MoF<sub>6</sub> on Si-terminated tetragonal MoSi<sub>2</sub>(112) with 7.3 preadsorbed F atoms per nm², 1.24 nm² cell by RPBE//rev-vdW-DF2 (remark: the same calculation in rev-vdW-DF2 missed its lab check on clean surfaces; the surface itself rearranges; the layer rearranges into a higher form than its reference, and a lower one may exist; may include a further rebuilding of the surface) => adsorption energy, with more negative values meaning stronger binding -0.07 eV
NbCl5 adsorbed on Si-terminated NbSi2(10-12) precovered with 3.3 N(CH3)2 per nm², 1.53 nm² cell by r²SCAN+rVV10//rev-vdW-DF2 (remark: the same calculation in rev-vdW-DF2 missed its lab check on clean surfaces; the layer rearranges into a higher form than its reference, and a lower one may exist; the search may have missed a lower arrangement of the layer) => adsorption energy, with more negative values meaning stronger binding -1.68 eV
MoF<sub>6</sub> adsorption on GaN(0001) covered by NH<sub>2</sub> on 0.75 and NH<sub>3</sub> on 0.25 of the top Ga atoms, coverage 0.95 per nm², intact by RPBE-D3//r²SCAN+rVV10 (remark: not checked against measurements; the gap nearly closes, so it's sensitive to the cell and method; the slab has an unscreened polarization field) => E<sub>ad</sub> (negative values indicate attraction to the surface) -0.51 eV
Ru(CH3)Cp(CO)2 adsorbed on Ru(0001) precovered with 10.1 O per nm², 1.59 nm² cell by RPBE//rev-vdW-DF2 (remark: the same calculation in rev-vdW-DF2 missed its lab check on clean surfaces) => adsorption energy, with more negative values meaning stronger binding 1.46 eV